Calculated properties

Pd4Pt3Zn2 [C2/m] by r²SCAN → absorption cross section per unit volume of a small sphere in water from 400 to 700 nm 16 μm²/μm³, absorption cross section per unit volume of a small sphere in water from 700 to 1350 nm 3.0 μm²/μm³
Sc4GeN3 [P63/mmc] by r²SCAN → absorption cross section per unit volume of a small sphere in water from 400 to 700 nm 23 μm²/μm³, absorption cross section per unit volume of a small sphere in water from 700 to 1350 nm 8.3 μm²/μm³